Computed values

ordered Zr0.25Ti0.75Pd3 in No. 123, neutral vacant palladium site (site 3 of 5), 32 atoms per supercell
functional: v2-sregTM
density of states within about 0.4 eV of the Fermi energy: 0.826 states/eV per atom

Nb2C (niobium hemicarbide) in No. 164, substitutional zirconium impurity at the niobium site, site fraction 1/18
functional: PBEsol
density of states within about 0.4 eV of the Fermi energy: 0.539 states/eV per atom

ZrTi3NbN5 in No. 160
functional: r2SCAN
density of states within about 0.4 eV of the Fermi energy: 0.405 states/eV per atom

La2AsSe in No. 59
functional: PBEsol
density of states within about 0.4 eV of the Fermi energy: 0.394 states/eV per atom